Calculated properties

LaZn3P3 (P6_3/mmc, #194)
functional: r2SCAN
me*: 0.51 mₑ

AlPaGeO6 (P-31c, #163)
functional: r2SCAN
average Bader volume of Al: 3.1 Å3
average Bader volume of Pa: 15.6 Å3
average Bader volume of Ge: 5.9 Å3
average Bader volume of O: 12.4 Å3

LaRhAl (Pnma, #62)
functional: r2SCAN
average Bader volume of La: 21.7 Å3
average Bader volume of Rh: 28.6 Å3
average Bader volume of Al: 12.7 Å3

K(NH3)2I (C2/c)
functional: HSE06
calculated smallest direct gap: 4.81 eV
calculated E_gap with SO coupling: 4.57 eV
calculated direct gap Eg,dir with spin-orbit coupling included: 4.57 eV

Ag3OF2 (Pnma, #62)
functional: HSE06
calculated smallest direct gap: 0.60 eV

Sc4Ni2RhIn (R-3m, #166)
functional: r2SCAN
average Bader volume of Sc: 11.2 Å3
average Bader volume of Ni: 21.2 Å3
average Bader volume of Rh: 26.5 Å3
average Bader volume of In: 27.2 Å3

Ti6IrAs2 (P-62m, #189)
functional: r2SCAN
formation energy: -0.84 eV per atom

UCuAsN (P4/nmm, #129)
functional: r2SCAN
site-projected magnetic moment of U: 1.12 Bohr magnetons
site-projected magnetic moment of Cu: -0.07 Bohr magnetons
site-projected magnetic moment of As: -0.09 Bohr magnetons
site-projected magnetic moment of N: -0.13 Bohr magnetons

rubidium thiobarbiturate (C2/m, #12)
functional: r2SCAN
energy separation ΔE to the next valence band: 0.41 eV

CaIn2GaSn (Cmcm, #63)
functional: r2SCAN
ħω_p (intraband, unscreened): 5.78 eV
minimum Drude plasma frequency over polarization directions: 4.88 eV
position of the lowest plasmon resonance: 12.24 eV
plasmonic quality factor −ε1/ε2 at 633 nm: 1.1
absorptance averaged over the solar spectrum in the opaque limit: 19 %
visible light transmittance of a 10 nm film: 16 %

K2MgGeTe4 (I-42m, #121)
functional: r2SCAN+rVV10
principal component of the electric field gradient at the potassium site: 1.73 ×10²¹ V/m²
η of the EFG at K: 0.42
size of the K NMR quadrupolar coupling CQ: 2.52 MHz
frequency of the uppermost K NQR line: 1.30 MHz
principal component of the electric field gradient at the magnesium site: -0.63 ×10²¹ V/m²
η of the EFG at Mg: 0.00

AgNi2F6 (P42/mnm)
functional: r2SCAN+U
magnetic moment per atom: 0.00 Bohr magnetons per atom

TaCoRu2 (P4/mmm)
functional: r2SCAN
reflectance at a wavelength of 450 nm: 62 %
reflectance at a wavelength of 550 nm: 60 %
reflectance at a wavelength of 633 nm: 59 %
reflectance at a wavelength of 650 nm: 58 %

LaNi3Al2 (P6/mmm)
functional: r2SCAN
ε′(633 nm): -3.7
imaginary part of the dielectric constant at a wavelength of 633 nm: 12

SrVSeO6 (P-31c, #163)
functional: r2SCAN
largest magnetic moment from the spin density integrated over an atomic sphere: 0.71 Bohr magnetons

Ba3CeU2O9 (P3m1, #156)
functional: r2SCAN+U
electron DOS effective mass: 4.7 mₑ
effective density of states for electrons at T = 300 K: 2.6e+20 cm⁻³
energy difference from the first conduction band to the next with the same spin: 0.00 eV
exchange splitting between the conduction band minima of the two spin channels: 0.21 eV
hole DOS effective mass: 21 mₑ
effective density of states at the valence band edge at 300 K: 2.5e+21 cm⁻³